thermal ALD of Ir on Ir(111) from Ir(C2H4)2Cp, then O2, then NH3, doses: 10 Pa for 2 s then 100 Pa for 10 s then 100 Pa for 10 s, with 5 s purges | a mean-field microkinetic model on optB88-vdW//rev-vdW-DF2 (worse than guessing on published processes) (remark: this model missed its lab check; the model has no sink for the precursor's carbon, so any that stays limits growth; no growth of Ir, with solid C favoured; that may be false, as this functional puts deposition too far uphill) | net Ir growth per cycle (200 °C): 0.00 atoms/nm²